r2SCAN+rVV10 run on R-3m Sr3P2O8(0001) on Fm-3m K2Se(111) finished: interfacial work of separation = 0.976 J/m^2, minimum interfacial distance = 2.75 Å, interface dipole potential step ΔV = -0.214 eV
r2SCAN+rVV10 run on Fm-3m PbS(100) on I-42d CdSnP2(100) finished: interfacial work of separation = 0.324 J/m^2, minimum interfacial distance = 2.93 Å, interface dipole potential step ΔV = 0.130 eV
r2SCAN+rVV10 run on Fm-3m Pt(110) on I-42d CuGaSe2(110) (remark: this method failed a lab check: work of separation) finished: interfacial work of separation = 2.28 J/m^2
r2SCAN+rVV10 run on Ibam SiSe2(010) on F-43m InP(100) finished: interfacial work of separation = 0.367 J/m^2, minimum interfacial distance = 3.15 Å, interface dipole potential step ΔV = -0.772 eV
r2SCAN+rVV10 run on R-3c Ga2O3(0001) on P6_3/mmc Li3As(0001) finished: interfacial work of separation = 1.75 J/m^2, minimum interfacial distance = 1.87 Å, interface dipole potential step ΔV = 1.56 eV
r2SCAN+rVV10 run on P4/nmm PrOCl(001) on I-42m Cu2CdGeTe4(001) finished: interfacial work of separation = 0.203 J/m^2, minimum interfacial distance = 3.15 Å, interface dipole potential step ΔV = -0.155 eV
r2SCAN+rVV10 run on Cmcm TiSi2(010) on P6_3/mmc C(0001) finished: interfacial work of separation = 0.805 J/m^2, minimum interfacial distance = 2.36 Å, ΔΦ (TiSi2 relative to C) = -0.335 eV
r2SCAN+rVV10 run on P4/nmm PrOBr(001) on P4/nmm SnO(001) finished: interfacial work of separation = 0.178 J/m^2, minimum interfacial distance = 3.95 Å, interface dipole potential step ΔV = -0.164 eV
r2SCAN+rVV10 run on R3m InSe(0001) on Fm-3m MgO(100) finished: interfacial work of separation = 0.291 J/m^2, minimum interfacial distance = 3.21 Å, interface dipole potential step ΔV = 0.286 eV
r2SCAN+rVV10 run on Sc(0001)/KCl(001) (remark: this method failed a lab check: a work of adhesion's change between two substrates) finished: interfacial work of separation = 0.370 J/m^2, metal–substrate work of adhesion Wa (not exceeding 2σ_metal) = 0.372 J/m^2, θc = 139 °
r2SCAN+rVV10 run on Cmcm TiSi2(010) on P6_3/mmc K3Sb(0001) (remark: this method failed a lab check: work of separation) finished: interfacial work of separation = 0.718 J/m^2
r2SCAN+rVV10 run on P6_3/mmc NiSb(10-11) on Pn-3m SiC2N4(110) (remark: this method failed a lab check: work of separation) finished: interfacial work of separation = 0.538 J/m^2
r2SCAN+rVV10 run on R-3c NaNO3(10-11) on Pmc2_1 AlGaN2(100) [wurtzite (11-20)] finished: interfacial work of separation = 0.792 J/m^2, minimum interfacial distance = 1.91 Å, interface dipole potential step ΔV = -0.721 eV
r2SCAN+rVV10 run on Fddd TiGe2(010) on P-3m1 CaMg2As2(0001) (remark: this method failed a lab check: work of separation) finished: interfacial work of separation = 0.852 J/m^2
r2SCAN+rVV10 run on F-43m InSb(110) on Pnma YScO3(001) finished: interfacial work of separation = 0.791 J/m^2, minimum interfacial distance = 2.12 Å, interface dipole potential step ΔV = 0.817 eV
r2SCAN+rVV10 run on P4_2/mnm MgF2(100) on R-3m CuAlO2(11-20) finished: interfacial work of separation = 1.24 J/m^2, minimum interfacial distance = 1.76 Å, interface dipole potential step ΔV = 1.27 eV